Calculated properties

At the r²SCAN level, an O atom (bonded to 2 Ga and 1 Zn; 3.46 Å from the defect) at an O vacancy holding one H (charge -1; as H on metal; the missing O was bonded to 2 Ga and 1 Zn; nearest metals Ga at 1.4 Å, Zn at 1.8 Å, Ga at 2.2 Å, Ga at 3.1 Å and Ga at 3.2 Å) in amorphous oxide of Ga and Zn in the atomic ratio 2:1 (remark: not checked against measurements; a learned potential made the glass; metals trap two of the electrons; without the cell's charged background, about 0.2 eV higher per unit of positive charge; with the core hole its sign may differ) shows an initial-state O 1s binding-energy shift (relative to its element's mean in the defect-free film) of -0.23 eV and an initial-state O 1s binding-energy shift (relative to the same atom without the defect) of 0.10 eV.